compound; space group; theory; work function Φ [eV]
Cu3Pt4(0001) surface; P6_3/mmc; DFT-r2SCAN; 5.7